First-principles data

HSE06 hybrid DFT run on trigonal CrNb3Zr2N6 in P3m1, no spin (remark: doubtful: it includes the strain energy of another functional's geometry) finished: energy relative to the FM-initialized state = 1427 meV per Cr atom
SCAN run on tetragonal Zr4N5 in I4/m finished: average DOS within approximately ±0.2 eV of the Fermi level = 0.190 states/eV per atom
HSE06 hybrid DFT run on W2CoPtSi2 in R-3m finished: formation enthalpy = 0.43 eV/atom
AM05 run on ZrNi3Ge2Si2 in Pm (remark: doubtful: it includes the strain energy of another functional's geometry) finished: formation enthalpy = -0.45 eV/atom